| compound | space group | system | method | remark | result |
|---|---|---|---|---|---|
| pristine GaN (10-10) facet | - | I atom (bonded to Ga of the surface) of reacted SiH2I2 (split into H2ISi (on Ga and N) and I (on Ga)), coverage 1.01 per nm² | r2SCAN+rVV10 | other products may be lower | I(adsorbate)-Ga(surface) bond distance 2.58 Å; vertical distance above the highest heavy atom of the adsorbate-free surface 2.5 Å |
| monoclinic HfO₂ | - | C_O-Ta_Hf pair, charge +2, spin 1/2, on the O site with 3 Hf at a mean 2.08 Å, about C1 symmetry, nucleus: Hf with 7 O at 2.03 to 2.24 Å, 3.11 Å from the atom with the most spin | DD-PBE0 on HSE06 geometries | - | net spin within the atom's Voronoi cell 0.010 electrons |
| lanthanum-doped Hf₀.₂₅Zr₀.₇₅O₂ in the polar Pca2_1 phase, La on 6.25% of cation sites with compensating V_O on 1.56% of O sites | - | stress-free, one quasi-random Zr23Hf7La2O63 cell, single domain, axis 1 the long one and 3 along the polarization as counted from fluorite | r2SCAN+rVV10 | not checked against measurements | stiffness coefficient C44 84 GPa; stiffness coefficient C55 79 GPa; stiffness coefficient C66 111 GPa |
| Al | No. 225 | vacancy-mediated migration of Na, on Al's site, paired with a vacancy of Al | PBEsol on r2SCAN geometries | not checked against measurements | migration barrier in all three dimensions 0.60 eV; E_saddle,max (solute hops) − E_min (solute–vacancy pair) 0.21 eV; solute–vacancy binding enthalpy at 0 K (positive when the pair is bound) 0.08 eV |
| amorphous In-Ga-Zn oxide (In:Ga:Zn = 1:4:1) | - | Ga atom (bonded to 5 O; 3.92 Å from the defect) at an O vacancy (charge 0; the missing O was bonded to 1 In, 2 Ga and 1 Zn; nearest metals Ga at 1.5 Å, Zn at 1.7 Å, Ga at 2.3 Å, In at 2.3 Å and Ga at 3.5 Å) | HSE06 on r2SCAN geometries | such values missed their lab check; a learned potential made the glass | C_Q(⁷¹Ga) 15.7 MHz |
| Al replacing Hf near the interface of an amorphous HfO₂ layer on amorphous Al₂O₃ | - | 1.1 Å into the amorphous HfO2 from interface 2, at a site bonded to 6 O | HSE06 | one site in one model | total spin magnetic moment (q = +1) 0.00 μB; Al–O bond length, the shortest bond of the Al atom, in charge state +1 1.784 Å; partial charge of the aluminum atom from intrinsic atomic orbitals, charge state +1 1.22 e |
| Si₂CN₄ | No. 41 | Crᵢ center | r2SCAN | - | nearest-neighbour Cr–N distance, charge state +3 2.05 Å; nearest-neighbour Cr–N distance, charge state +2 2.11 Å; nearest-neighbour Cr–N distance, charge state 0 2.00 Å; nearest-neighbour Cr–C distance, charge state -1 2.02 Å; nearest-neighbour Cr–C distance, charge state -2 1.95 Å; nearest-neighbour Cr–C distance, charge state -3 2.02 Å |
| zincite (ZnO) | - | Cu_Zn-Mg_Zn pair, charge 0, spin 1/2, about C1 symmetry, nucleus: Mg with 4 O at 1.95 to 1.97 Å, part of the defect, 3.24 Å from the atom with the most spin | DD-PBE0 on HSE06 geometries | - | magnesium-25 quadrupole coupling constant eQV_zz/h 1.09 MHz; net spin within the atom's Voronoi cell -0.001 electrons |
| clean monoclinic ZrO₂(001) | - | ordered monolayer of the carboxylic acid C11H5F17O2 (R-COOH → RCOO* + H*, R = 1H,1H,2H,2H-perfluorodecyl, H* on a surface anion), 2.48 molecules per nm², 2 per cell | rev-vdW-DF2 | not checked against measurements; the surface may rebuild to a lower form; includes a rearrangement of the surface | ΔE_rxn per molecule (vs uncoated surface + gas, negative if favourable) -3.10 eV; monolayer formation energy per unit area from the uncoated surface and the gas (negative if favourable) -7.7 eV/nm² |
| reaction Zr(N(CH3)2)2* + H* → Zr(N(CH3)2)* + HN(CH3)2* on Al-terminated D023-ZrAl3(110) | - | - | r2SCAN+rVV10//rev-vdW-DF2 | the same calculation in rev-vdW-DF2 missed its lab check; the saddle is only one stage's, and another may be higher; DFT didn't follow the whole path | transition-state energy relative to the separately adsorbed reactants 1.49 eV |
| interstitial F in a non-crystalline In-Ga-Zn mixed oxide (In:Ga:Zn = 2:1:3 by moles of metal) | - | - | HSE06 | a learned potential made the glass; not checked against measurements; a lower hop is often missed; one hop doesn't show how mobile it is | standard deviation over sites of the lowest single-hop barrier for F migration, charge -1 0.27 eV |
| regular Si-O bond near the interface of SiO₂ on the polar faces of 4H-SiC (model 4) | - | 1.4 Å into the amorphous SiO2 from interface 1, the Si face, (0001), of 4H-SiC against SiO2, total charge 0, reaction: Si-O + H2 → Si-H + H-O | HSE06 | one path at one site in one model; not checked against measurements | energy barrier from the initial state to the transition state 2.32 eV; E_a,rev 0.94 eV; energy of reaction (final minus initial state) 1.38 eV |